With DFT (r2SCAN), we obtain for the Au interstitial ($\mathrm{Au_{i}}$) in zinc-blende BN (remark: the guest may have taken a host atom's site) a d$_{min}$(Au–N), q = +2 of 1.92 angstrom, a d$_{min}$(Au–N), q = +1 of 1.95 angstrom and a d$_{min}$(Au–N), q = -1 of 1.93 angstrom.
Calculations on an Au dopant on an Al site ($\mathrm{Au_{Al}}$) in ScAl$_{7}$N$_{8}$ (Cm) (chemically ordered alloy, 2a site, 4 N neighbors, mean bond length 1.91 Å) with hybrid DFT (HSE06) yield a d$_{min}$(Au–N), q = -1 of 2.14 angstrom, a gold displacement from the lattice site in the -1 charge state of 0.12 angstrom, a d$_{min}$(Au–N), q = -2 of 2.23 angstrom and a gold displacement from the lattice site in the -2 charge state of 0.21 angstrom.
Calculations on Au on Al's site in Al7BN8 (Cm) (an ordered alloy, on the 4b site with 4 N neighbours at a mean 1.90 Å) with hybrid DFT (HSE06) yield a d$_{min}$(Au–N), q = -1 of 2.09 angstrom, a gold displacement from the lattice site in the -1 charge state of 0.40 angstrom, a d$_{min}$(Au–N), q = -2 of 2.09 angstrom and a gold displacement from the lattice site in the -2 charge state of 0.50 angstrom.